AlN (wurtzite), Gd content 33.3% of cation sites, (0001)-oriented film at +3% biaxial strain, single Al$_{32}$Gd$_{16}$N$_{48}$ special quasirandom structure, lowest unconstrained polarization-switching path found for 48 formula units
functional: DFT-LDA
remark: not checked against measurements
switching barrier: 36.9 meV per formula unit

polar orthorhombic (Pca21) Hf$_{0.5}$Zr$_{0.5}$O$_{2}$ with Ti on 6.25% of the cation sites, -2% biaxially strained (001) film, disorder represented by a single Hf$_{15}$Zr$_{15}$Ti$_{2}$O$_{64}$ SQS, concerted polarization flip via Pbcm as the oxygens pass between cations from one side of their plane to the other
functional: HSE06 on r2SCAN+rVV10 geometries
remark: not checked against measurements
switching barrier: 140.5 meV per formula unit

GaN (wurtzite), Y content 8.33% of cation sites, (0001)-oriented film at -2% biaxial strain, single Ga$_{44}$Y$_{4}$N$_{48}$ special quasirandom structure, lowest unconstrained polarization-switching path found for 48 formula units
functional: DFT-LDA
remark: not checked against measurements
switching barrier: 109.1 meV per formula unit

Zn,O-codoped wurtzite AlN with 8.33% of the cation sites occupied by Zn and 8.33% of the anion sites by O, stress-free, single Al$_{44}$Zn$_{4}$N$_{44}$O$_{4}$ special quasirandom structure, lowest-barrier path found without constraints for polarization reversal in 48 formula units
functional: r2SCAN+rVV10
remark: not checked against measurements
switching barrier: 89.5 meV per formula unit

Ta- and N-doped o-ZrO$_{2}$ (Pca2₁), Ta on 12.5% of cation sites and N on 6.25% of anion sites, fully relaxed, one Zr$_{28}$Ta$_{4}$O$_{60}$N$_{4}$ SQS, uniform shift-across (SA) switching path through Pbcm, O passing through the cation planes
functional: r2SCAN+rVV10
remark: not checked against measurements
switching barrier: 120.1 meV per formula unit
energy of the reversed state relative to the start, with the dopants left in place: 10.3 meV per formula unit
spontaneous polarization (half the charge switched along c): 65.8 μC/cm²

polar orthorhombic (Pca21) HfO2 with Ba on 3.12% of the cation sites and compensating vacancies on 1.56% of the O sites, (001) film at 0% biaxial strain, one quasi-random Hf31BaO63 cell, uniform polarization reversal with oxygen crossing the cation planes, through Pbcm
functional: DFT-LDA
remark: not checked against measurements
switching barrier: 156.7 meV per formula unit
energy of the reversed state relative to the start, with the dopants left in place: -0.1 meV per formula unit
spontaneous polarization (half the charge switched along c): 64.5 μC/cm²

wurtzite ZnO with 4.17% uncompensated vacancies on the oxygen sublattice, stress-free Zn$_{48}$O$_{46}$ supercell, coherent polarization reversal via the layered hexagonal structure
functional: DFT-LDA
remark: not checked against measurements
switching barrier: 136.0 meV per formula unit
energy of the reversed state relative to the start, with the dopants left in place: -0.1 meV per formula unit
spontaneous polarization (half the charge switched along c): 89.0 μC/cm²

polar orthorhombic (Pca21) ZrO2 with Al on 6.25% of the cation sites and F on 3.12% of the anion sites, stress-free, one quasi-random Zr30Al2O62F2 cell, uniform polarization reversal with oxygen crossing the cation planes, through Pbcm
functional: r2SCAN meta-GGA
remark: not checked against measurements
switching barrier: 136.1 meV per formula unit
energy of the reversed state relative to the start, with the dopants left in place: 6.4 meV per formula unit
spontaneous polarization (half the charge switched along c): 73.4 μC/cm²

polar orthorhombic (Pca21) HfO2 with Yb on 12.5% of the cation sites and compensating vacancies on 3.12% of the O sites, stress-free, one quasi-random Hf28Yb4O62 cell, uniform polarization reversal with oxygen crossing the cation planes, through Pbcm
functional: DFT-LDA
remark: not checked against measurements
switching barrier: 178.8 meV per formula unit
energy of the reversed state relative to the start, with the dopants left in place: 16.5 meV per formula unit
spontaneous polarization (half the charge switched along c): 70.8 μC/cm²

GaN (wurtzite), Sc content 8.33% of cation sites, (0001)-oriented film at 0% biaxial strain, single Ga$_{44}$Sc$_{4}$N$_{48}$ special quasirandom structure, lowest unconstrained polarization-switching path found for 48 formula units
functional: r2SCAN+rVV10
remark: not checked against measurements
switching barrier: 109.8 meV per formula unit

AlN (wurtzite), B content 4.17% of cation sites, (0001)-oriented film at -1% biaxial strain, single Al$_{46}$B$_{2}$N$_{48}$ special quasirandom structure, lowest unconstrained polarization-switching path found for 48 formula units
functional: GGA-PBEsol
remark: not checked against measurements
switching barrier: 89.3 meV per formula unit

GaN (wurtzite), In content 50% of cation sites, zero pressure, single Ga$_{24}$In$_{24}$N$_{48}$ SQS realization, uniform (no nucleation or domain walls) switching through the layered hexagonal structure
functional: r2SCAN+rVV10
remark: not checked against measurements
switching barrier: 372.0 meV per formula unit
energy of the reversed state relative to the start, with the dopants left in place: 0.8 meV per formula unit
spontaneous polarization (half the charge switched along c): 118.9 μC/cm²